Simulation summary

- Au₂Ca (Imma, #74): GGA-PBEsol (remark: not checked against measurements) squared Drude plasma frequency (ħω_p)² along a 35.1 eV², squared Drude plasma frequency (ħω_p)² along b 21.8 eV², squared Drude plasma frequency (ħω_p)² along c 26.8 eV²